DFT-PBEsol predicts that rhombohedral NaLiTaNbO6 (R3) has a volume per atom of 12 Å³/atom.
DFT-PBEsol gives the (110) surface of β-Sn (I41/amd) (4.2 Å film) (remark: doubtful) a DOS near EF (about ±0.2 eV) of 0.556 states/eV per atom.
PBE+D3(BJ) gives HfZrBr4Cl4 (P2) a formation energy from the elements of -1.8 eV atom⁻¹.
DFT (r2SCAN) predicts that rhombohedral InGaO3 (R32) has an average electron effective mass of 0.21 m_0.